Computed values

SrNi2Ge2 in I4/mmm was studied in DFT (PBEsol), where its density of states within about 0.2 eV of the Fermi level equals 0.642 states/eV per atom.
A two-dimensional (2D) nanosheet of S2 Se2 Ta1 Ti1 in C2/m (2 layers thick) was studied in DFT-LDA, where its density of states within about 0.2 eV of the Fermi level equals 0.458 states/eV per atom.
Within DFT (PBEsol), the (100) facet of In in I4/mmm (d_slab = 15.4 Å) (remark: doubtful) is found to have a density of states within about 0.2 eV of the Fermi level of 0.384 states/eV per atom.
Within r2SCAN meta-GGA, the (100) facet of C1 Ge1 Mn2 Y1 in Cmcm (d_slab = 7.4 Å) is found to have a density of states within about 0.2 eV of the Fermi level of 0.495 states/eV per atom, a spin polarisation near the Fermi level of -4.50 % and a largest spin moment on one atom of 2.499 μB.
The (111) facet of bcc Fe in Im-3m (d_slab = 4.9 Å) was studied in DFT (PBE), where its density of states within about 0.2 eV of the Fermi level equals 1.115 states/eV per atom, its spin polarisation near the Fermi level equals -43.90 % and its largest spin moment on one atom equals 2.812 μB.
A (0001) film of Mg3Au (about 8 Å thick, with Ag for the outermost Mg) was studied in DFT (PBEsol), where its density of states within about 0.2 eV of the Fermi level equals 0.461 states/eV per atom.
Within r2SCAN+SOC, Ag is found to have a density of states within about 0.2 eV of the Fermi level of 0.263 states/eV per atom and a mean Fermi velocity of 14.71 10⁵ m/s.
A two-dimensional (2D) nanosheet of SnCuO2 (tin copper oxide) in P4mm (3 layers thick) was studied in PBE+D3(BJ) (remark: doubtful), where its density of states within about 0.2 eV of the Fermi level equals 0.348 states/eV per atom.